DFT results

| Formula | Symmetry | Theory | Mass density [g cm⁻³] | Energy relative to the most stable decomposition products [meV/atom] | Cohesive energy of the solid [eV per atom] |
|---|---|---|---|---|---|
| Tl2ZnBr4 | P212121, no. 19 | r2SCAN+rVV10 | 5.84 | 10 | 2.75 |